DFT results

HSE predicts that ordered Mg0.2Cd0.8Te in I-4m2 has a computed VBM–CBM gap of 1.85 eV.